Computed values

a free-standing (011) film of 6 cation layers cut from polar orthorhombic (Pca21) HfO2, polar axis c, with 1 × (OH⁻ added on the positive face and H⁺ added on the negative face) per 37 Å² cell
functional: r²SCAN+rVV10
remark: not checked against measurements
mean bond length in cation layer 1 (counted from the polarization's positive face): 2.075 Å
mean bond length in cation layer 2 (counted from the polarization's positive face): 2.126 Å
mean bond length in cation layer 3 (counted from the polarization's positive face): 2.133 Å
mean bond length in cation layer 4 (counted from the polarization's positive face): 2.130 Å
mean bond length in cation layer 5 (counted from the polarization's positive face): 2.139 Å
mean bond length in cation layer 6 (counted from the polarization's positive face): 2.079 Å

P21/c HfO2 with 12.5% of the cations replaced by Cr, charge-balanced by O vacancies at 3.12% site concentration, fully relaxed, single Hf28Cr4O62 SQS
functional: r²SCAN+rVV10
mean Born effective charge of Cr: 3.31 e
mean Born effective charge of Hf: 5.10 e
mean Born effective charge of O: -2.52 e